Task: estimate the G0W0@r2SCAN result for KNbS2 in R3m.
Answer: complexity factor of the electrons by G0W0 12.1, electron mass by G0W0, in the lightest direction 0.67 mₑ, electron mass by G0W0, in the heaviest direction 0.75 mₑ, assured complexity factor of the electrons by G0W0 6.7 and assured density-of-states mass of the electrons by G0W0 2.10 mₑ

Q: What does G0W0@r2SCAN give for Na4CdP2 in P21/m?
A: The complexity factor of the electrons by G0W0 is 1, the electron mass by G0W0, in the lightest direction is 0.10 mₑ, the electron mass by G0W0, in the heaviest direction is 0.24 mₑ, the assured complexity factor of the electrons by G0W0 is 1 and the assured density-of-states mass of the electrons by G0W0 is 0.15 mₑ.